Calculated properties

compound & space group & system & method & E$_{vac}$ − E$_{F}$ [eV] \\
\hline
SrY$_{4}$Se$_{5}$ (100) & C2/m & film 11.8 angstroms in thickness & r2SCAN & 3.2 \\